Simulation summary

Within HSE06, trigonal FrUP2O8 (space group P-3m1) is found to have a theoretical Eg^dir of 4.07 eV.
Within HSE06, monoclinic Y2BaSi2S8 (space group Cc) is found to have a theoretical Eg^dir of 3.84 eV and a theoretical band gap with SOC of 3.83 eV.
rhombohedral gallium aluminum antimonide (Ga4AlSb5) (space group R3m) was studied in HSE06, where its theoretical Eg^dir equals 0.97 eV, its theoretical band gap with SOC equals 0.74 eV and its theoretical minimum vertical band gap in the presence of SOC equals 0.74 eV. When Al0.2Ga0.8Sb (alloy, F-43m) is measured, the band gap is 0.94 eV (300 K, cast ingot, p-type 8.6e17 to 2.8e18 cm-3, optical).
Within HSE06, monoclinic NiLi2P2O7 (space group P2_1) is found to have a theoretical Eg^dir of 5.92 eV.
Within HSE06, β-manganese tetraborate is found to have a theoretical Eg^dir of 6.57 eV.
Within HSE06, monoclinic In2CuAgTe2Se2 (space group C2) is found to have a theoretical Eg^dir of 0.78 eV, a theoretical band gap with SOC of 0.61 eV and a theoretical minimum vertical band gap in the presence of SOC of 0.61 eV.
orthorhombic CaSF (space group Cmce) was studied in HSE06, where its theoretical Eg^dir equals 3.26 eV and its theoretical band gap with SOC equals 2.42 eV.
Within HSE06, monoclinic rubidium magnesium fluoride (Rb2Mg3F8) (space group C2/m) is found to have a theoretical Eg^dir of 8.47 eV and a theoretical band gap with SOC of 8.34 eV.
Within HSE06, monoclinic sodium lead tantalum oxide (NaPbTaO5) (space group C2/c) is found to have a theoretical Eg^dir of 2.61 eV, a theoretical band gap with SOC of 2.64 eV and a theoretical minimum vertical band gap in the presence of SOC of 2.64 eV.
monoclinic tristrontium tungstate (space group C2/m) was studied in HSE06, where its theoretical Eg^dir equals 4.64 eV, its theoretical band gap with SOC equals 4.41 eV and its theoretical minimum vertical band gap in the presence of SOC equals 4.62 eV.
tetragonal ZrRb2I4Br2 (space group I4/mmm) was studied in HSE06, where its theoretical Eg^dir equals 2.65 eV, its theoretical band gap with SOC equals 2.49 eV and its theoretical minimum vertical band gap in the presence of SOC equals 2.49 eV.
Within GW (G0W0 from r2SCAN), Ba3MgSb2O9 (space group P63/mmc) is found to have a theoretical Eg^dir of 5.57 eV, a spectral weight of the quasiparticle peak at the VBM of 0.78, a spectral weight of the quasiparticle peak at the CBM of 0.84, a theoretical band gap with SOC of 5.57 eV and a theoretical minimum vertical band gap in the presence of SOC of 5.57 eV.
Ba2Ti3Ru4O18 (space group P21/c) was studied in HSE06, where its theoretical Eg^dir equals 1.81 eV.
monoclinic Pb2Cd3Se4O12I2 (space group P2/c) was studied in HSE06, where its theoretical Eg^dir equals 4.02 eV, its theoretical band gap with SOC equals 3.55 eV and its theoretical minimum vertical band gap in the presence of SOC equals 3.55 eV.
Within HSE06, monoclinic potassium manganese tin oxide (KMnSn3O8) (space group Cm) is found to have a theoretical Eg^dir of 1.55 eV and a theoretical band gap with SOC of 1.53 eV.
trigonal Cd3PCl3 (space group P-3m1) was studied in GW (G0W0 from r2SCAN), where its theoretical Eg^dir equals 3.54 eV, its spectral weight of the quasiparticle peak at the VBM equals 0.77, its spectral weight of the quasiparticle peak at the CBM equals 0.82, its theoretical band gap with SOC equals 3.39 eV and its theoretical minimum vertical band gap in the presence of SOC equals 3.52 eV. Experimentally, Cd3PCl3 (phase not stated) has an optical gap of 2.7 eV (UV-visible absorption).
Within HSE06, RbSiSe3 (space group P-1) is found to have a theoretical Eg^dir of 2.55 eV and a theoretical band gap with SOC of 2.35 eV.
monoclinic Pb2BaO2S (space group P2_1/m) was studied in HSE06, where its theoretical Eg^dir equals 3.18 eV, its theoretical band gap with SOC equals 2.88 eV and its theoretical minimum vertical band gap in the presence of SOC equals 3.01 eV.
RbC6O2Br4 (space group P212121) was studied in HSE06, where its theoretical Eg^dir equals 2.51 eV.
cubic potassium sodium chromium fluoride (K2NaCrF6) (space group Fm-3m) was studied in HSE06, where its theoretical Eg^dir equals 5.89 eV.
orthorhombic gallium selenide (Ga4Se3) (space group Pnnm) was studied in HSE06, where its theoretical Eg^dir equals 1.21 eV and its theoretical band gap with SOC equals 1.20 eV.
trigonal cesium mercury nickel fluoride (Cs3Hg2NiF9) (space group P-3m1) was studied in HSE06, where its theoretical Eg^dir equals 3.42 eV and its theoretical band gap with SOC equals 3.00 eV.
Within HSE06, monoclinic CrHgTeO6 (space group C2/c) is found to have a theoretical Eg^dir of 2.87 eV and a theoretical band gap with SOC of 2.85 eV.
monoclinic sodium terbium dysprosium telluride (Na3Tb2DyTe6) (space group C2/m) was studied in HSE06 (remark: 4f levels left out), where its theoretical Eg^dir equals 2.42 eV, its theoretical band gap with SOC equals 1.45 eV and its theoretical minimum vertical band gap in the presence of SOC equals 2.29 eV.